r2SCAN+rVV10 run on orthorhombic Pb₂As₃O₆Cl (Pnma) (remark: without LO-TO splitting) finished: top optical phonon = 788 cm⁻¹